DFT results

Crystal  Space group  Case  Functional  Remark  Result  experiment
C40 VSi2  P6222  +1% biaxial strain in the (11-20) plane  r2SCAN meta-GGA  -  calculated energy gap 0.00 eV  unstrained VSi2 (P6222): band gap 0 eV (a metal, no gap)
C$_6$HCl$_2$N$_3$O$_6$  No. 5  pressurized to 1.5 GPa  HSE06+D3  -  volume per atom 12.6 Å^3/atom  -
rhombohedral sulfur  -  (11$\bar{2}$0) plane strained biaxially by -0.75%  DD-r2SCANH  -  strong-absorption onset (α = 10 μm⁻¹) 4.869 eV; reflectance R at λ = 589 nm 15.58 %; refractive index at 589 nm 2.304; k at 589 nm 0.000; refractive index at 193 nm 2.533; k at 193 nm 1.471  unstrained S (Fddd): refractive index 2.038 (native sulphur)
SiO2  P21/c  -  r2SCAN meta-GGA  -  conduction-band effective mass 0.51 m_0  SiO2 (amorphous): electron mass 0.5 m_e (film, tunnelling effective mass, thermally grown thin oxide, Fowler-Nordheim tunnelling)
Bi1 Sb1 Sc2 Te6  No. 8  -  r2SCAN+D3(BJ)  -  heat of formation -0.81 eV per atom  -
BaZnGa2Ge  F222  F222 order  DFT (PBEsol)  -  volume per atom 21.7 Å^3/atom  -
As1 H4 Rb1  No. 5  -  DFT (PBEsol)  -  density ρ 2.653 g/cm3; average nearest-neighbor distance 1.849 Å; lattice parameter a 7.524 Å; unit-cell edge length b 4.669 Å; c-axis length 6.224 Å; conventional unit cell angle β 109.7 deg  -
Ga5Al2As4P3  R3m  -  DFT (PBEsol)  -  volume per atom 21.6 Å^3/atom  -
Pt-Ni compound PtNi$_3$  No. 139  spin-unpolarized  PBEsol+SOC  doubtful: it includes the strain energy of another functional's geometry  relative energy E$_{rel}$ (FM-initialized state taken as zero) 24.58 meV per Ni atom  -
LuRuZn4  F-43m  -  MS2  -  volume per atom 14.6 Å^3/atom  -
Al4 As1 In1 P1 Sb3  No. 8  -  MS2  doubtful: it includes the strain energy of another functional's geometry  heat of formation -0.32 eV per atom  -
Ge3 Se4  No. 12  -  r2SCAN meta-GGA  -  lattice parameter a 14.49 Å; unit-cell edge length b 3.755 Å; c-axis length 6.595 Å; density ρ 5.512 g/cm3; average nearest-neighbor distance 2.635 Å; conventional unit cell angle β 116.3 deg  -